Computed values

MACE-MPA-0 (machine-learned potential) run on W4Mo2C3 (Cm), (010) surface, 9.0 Å film finished: surface energy σ = 3.32 J/m2